| compound | symmetry | system | theory | remark | result |
|---|---|---|---|---|---|
| bare MgO(100) slab | - | etch step HCl(g) → Cl (on 1 Mg) + H (on 1 O) (HCl splitting its H-Cl bond, starting over Mg and O), 1.41 nm² cell | r2SCAN+rVV10 | charges from the smooth valence density | overall Bader (AIM) charge on the atoms of gas-phase origin with the products adsorbed on the surface -0.20 e |
| the gas-phase reaction SiI3OCH3 → SiI2OCH3 + I | - | - | ωB97M(2)//PBE0-D3(BJ) | - | enthalpy of reaction at 298 K 297.2 kJ/mol |
| RuO<sub>4</sub> adsorbed on amorphous SiO<sub>2</sub> functionalized with Si-CH<sub>3</sub> groups at 4.1 per nm² | - | coverage 0.69 per nm², intact | RPA@PBEsol//r2SCAN+rVV10 | not checked against measurements; one small patch, and a learned potential made the glass; at best metastable, as a reacted form is lower in r2SCAN+rVV10 | binding energy to the surface (negative if bound) -0.39 eV |
| Hf<sub>0.5</sub>Zr<sub>0.5</sub>O<sub>2</sub> (Pca2₁) doped with Si at 3.12% of the cation sublattice | - | stress-free, one quasi-random Zr16Hf15SiO64 cell | DFT-r2SCAN | - | mean static relative permittivity at constant strain 23.9; low-frequency dielectric constant along [100], the long axis, at constant strain 20.7; constant-strain static dielectric constant, b-axis component 25.5; clamped static relative permittivity along the polar axis c 25.4 |
| cubic CoSi<sub>2</sub> | Fm-3m | freestanding (111) thin film (t = 3.07 nm), 30 atomic layers, both faces Si-terminated and cut 0.77 Å above the next Co layer, with 8.2 O atoms/nm² adsorbed in an ordered layer on the top face | RPBE on rescaled r2SCAN geometries | this method missed its lab check on elements' work functions | (Φ<sub>top</sub> + Φ<sub>bottom</sub>)/2 5.91 eV |
| N_O in the TaN(001)/a-Al<sub>2</sub>O<sub>3</sub>/TaN(001) stack with 4.8 excess O per nm² | - | 2.1 Å from the electrode's outer plane at interface 1, at a site bonded to 2 Al + 1 Ta, 8.0×10¹³ per cm² | DFT-PBEsol | one site in one model | number of electrons donated to the metal gate by the defect, Bader partitioning -0.19; Bader partial charge of N -1.63 e |
| gas-phase ion-pair formation e⁻ + GeH(OMe)3 → GeH(OMe)2⁻ + OCH3⁺ (rearranged) + e⁻ | - | - | r2SCAN-D4//ωB97X-D3(BJ) | not checked against measurements | thermodynamic energy threshold E<sub>thr</sub> at 0 K 9.01 eV |
| amorphous multicomponent oxide with In, Ga and Zn cations in a mole ratio of 2:1:2 | - | O atom (neighbours Ga at 1.82 Å (which has 4 O), Zn at 1.99 Å (4 O), In at 2.06 Å (5 O)), defect-free, quenched sample 1, 1 eV broadening, energy scale calibrated to ZnO's measured peak | r2SCAN with a full core hole | not checked against measurements; a learned potential made the glass | absolute height of the 1st of 2 peaks in the oxygen K-edge absorption spectrum 1.07 Mb; O K-edge XANES peak height (absolute cross section, 2nd of 2 peaks) 0.99 Mb |
| antipolar orthorhombic (Pbca) ZrO2 with Sc on 3.12% of the cation sites and Nb on 3.12% of the cation sites | - | stress-free, one quasi-random Zr30ScNbO64 cell | DFT-r2SCAN | not checked against measurements | total energy difference with respect to the polar Pca2_1 polymorph -9.5 meV per formula unit |
| cubic LiPdIn<sub>2</sub> | Fm-3m | - | RPBE | not checked against measurements | combined area of the spin-up and spin-down Fermi surfaces 26.1 Å⁻²; Fermi velocity averaged over the Fermi surface 11.2 ×10⁵ m/s; electronic density of states at the Fermi energy, N(E<sub>F</sub>) 0.289 states/(eV atom) |
| Ta at the coincidence-site interface formed by joining Cu(111) to Ru(0001) | - | substituting on the most compressed Cu site, one solute atom per 0.72 nm², matched at 13:12 surface cells, rotated by 16.1°, Ru strained by -2.7% and -2.7% | DFT-r2SCAN | not checked against measurements; an idealized interface, with no sites tried inside the Ru | energy of the segregated solute minus that of the solute on a substitutional site in bulk Cu -0.16 eV |
| bond scission of adsorbed CH<sub>2</sub>OH that gives CHOH* and H* on rhodium (211) | - | - | non-spin-polarized r2SCAN+rVV10//rev-vdW-DF2 | the same calculation in rev-vdW-DF2 missed its lab check; these minima needn't be the lowest | forward barrier height from the neighbouring reactant-side minimum to the transition state 0.067 eV; E<sub>a</sub>,rev from the local minimum directly following the TS 0.687 eV |
| reaction HI* → H* + I* on Al/Ni-terminated NiAl(110) precovered with 10.7 O per nm² | - | 0.94 nm² cell | rev-vdW-DF2 | this method missed its lab check on clean surfaces' barriers; the surface itself rearranges; any barrier to entering the layer is left out; the saddle is mainly another motion than the bond's breaking | E<sub>TS</sub> relative to the gas-phase reactant -0.17 eV |
| amorphous multicomponent oxide with In, Ga and Zn cations in a mole ratio of 10:1:1 | - | Zn atom (bonded to 3 O; to 4 O without the defect; 3.50 Å from the defect) at interstitial H (charge -1; as H on metal; nearest metals In at 1.8 Å, In at 2.0 Å, Ga at 3.2 Å, In at 3.3 Å and Zn at 3.5 Å) | DFT-r2SCAN | not checked against measurements; a learned potential made the glass; usually not the lowest form at this charge; without the cell's charged background, about 0.2 eV higher per unit of positive charge; with the core hole its sign may differ | initial-state Zn 1s binding energy relative to the average for zinc in the defect-free film 0.32 eV; initial-state chemical shift of the Zn 1s XPS binding energy from the same atom's defect-free value 0.07 eV |
| reaction Mo(N(CH3)2)4(g) + 3 CH3CH2OH(g) → Mo(s) + HN(CH3)2(g) + 3 CH3CHO(g) + 3/2 C2H2(g) + 3 HCN(g) + 17/2 H2(g) | - | - | ωB97M(2) with measured sublimation enthalpies | the same calculation in ωB97M-V missed its lab check | reaction enthalpy at 298 K 8.85 eV |
| isolated system of one neutral nitrogen atom and one neutral magnesium atom | - | lowest electronic state found, relative to the separate atoms | scalar-relativistic MP2 | not checked against measurements; less sure, as one determinant describes the pair poorly | pair interaction energy at an interatomic distance of 1.3 Å 7.380 eV |
| Al<sub>0.83</sub>Sc<sub>0.17</sub>N in the flat-layer P6_3/mmc-type hexagonal structure (planarity imposed), 2.08% of cation sites occupied by Lu | - | stress-free, one quasi-random Al39Sc8LuN48 cell | DFT-r2SCAN | not checked against measurements | lattice parameter a 3.378 Å; lattice parameter c 4.233 Å |
| N ingress at the Si-terminated (011) face of IrSi | - | axes b < a < c, 1.3 N atoms/nm², from its most stable site on the surface to that up to 2.15 Å deep | RPBE + harmonic transition-state theory on rescaled rev-vdW-DF2 geometries and vibrations | not checked against measurements; a whole plane shifted sideways, so it may depend on the slab's size | decimal logarithm of the rate constant k in reciprocal seconds at 200 °C -8.5; decimal logarithm of the rate constant k in reciprocal seconds at 300 °C -4.7; decimal logarithm of the rate constant k in reciprocal seconds at 400 °C -2.1 |
| amorphous In<sub>2</sub>O<sub>3</sub> | - | In atom (bonded to 6 O; 3.99 Å from the defect) at an O vacancy holding one H (charge +1; as H on metal; the missing O was bonded to 4 In; nearest metals In at 2.0 Å, In at 2.5 Å, In at 2.6 Å, In at 3.0 Å and In at 3.7 Å) | DFT-r2SCAN | not checked against measurements; a learned potential made the glass; without the cell's charged background, about 0.2 eV higher per unit of positive charge; with the core hole its sign may differ | initial-state In 1s binding energy relative to the average for indium in the defect-free film 0.05 eV; initial-state chemical shift of the In 1s XPS binding energy from the same atom's defect-free value 0.03 eV |
| hydroxylated α-Al2O3(0001), with 15.3 bridging OH per nm² | - | F atom (bonded to Sn; accepting 2 H bonds from O; one of 2 alike) of intact adsorbed SnF4, coverage 0.73 per nm² | r2SCAN ΔSCF on r2SCAN+rVV10 geometries | not checked against measurements; at best metastable, as a reacted form is lower; a bond of the surface opens | F 1s BE shift (reference: F attached to Sn in SnF<sub>4</sub> vapor) -4.49 eV; initial-state contribution to the fluorine 1s chemical shift from fluorine bonded to tin in SnF<sub>4</sub> vapour -3.33 eV; final-state component ΔE<sub>final</sub> of the F 1s shift from F bonded to Sn in SnF<sub>4</sub> gas -1.16 eV |
| hydroxylated monoclinic ZrO<sub>2</sub>(-111) facet bearing 4.5 bridging OH groups per square nanometer | - | reaction O-H* + MoCl5 → O-MoCl4* + HCl at a full inhibitor layer of butanethiol (bound by BuSH + OH* → C4H9S* + H2O; 3.0 per nm²), less one molecule per cell,, 1.33 nm² cell | r2SCAN+rVV10 | not checked against measurements | ΔE<sub>rxn</sub> (separated reactants → separated products) -1.01 eV |
| trigonal Y<sub>2</sub>CH<sub>2</sub> | P-3m1 | r2SCAN structure | r2SCAN + Boltzmann transport with a constant mean free path | not checked against measurements | transverse orbital magnetoresistance Δρ/ρ at Bλ = 100 T nm (averaged over three axes) 1.3 %; transverse orbital magnetoresistance Δρ/ρ at Bλ = 1000 T nm (averaged over three axes) 97 %; longitudinal orbital MR ratio [ρ(B) − ρ(0)]/ρ(0) at Bℓ = 100 T nm, three-axis mean 0.30 %; longitudinal orbital MR ratio [ρ(B) − ρ(0)]/ρ(0) at Bℓ = 1000 T nm, three-axis mean 8.8 % |
| gaseous TiCl3(O2CH) | - | name: trichloro(formato)titanium | PBE0-D3(BJ)//ωB97X-D3(BJ) | not checked against measurements | VIE 11.08 eV; AIE (cation rearranges) 10.39 eV; electron affinity at the fixed neutral geometry 2.30 eV; EA_adiab 2.80 eV; VDE of the anion 3.25 eV |
| hydrogenated amorphous silicon carbide (SiC:H) with 42% H (modelled as Si40C44H60) | - | reaction Si-C + H2 → Si-H + H-C of one molecule with one Si-C bond, at one 1.97 Å bond picked for a low transition state, with the attacked Si bonded to 3 C and 1 Si, and the leaving C to 2 H and 2 Si at angles of 103°, 110° and 130° to the bond | PBE0-D3(BJ) on r2SCAN+rVV10 geometries | barely checked against measurements; the glass is a bond-switching model; other bonds change too; probably about 0.2 eV too low, to judge by coupled cluster on molecules | TS energy (relative to the isolated molecule and bare glass) 1.79 eV; transition-state energy above the molecule's lowest state beside the bond 1.20 eV |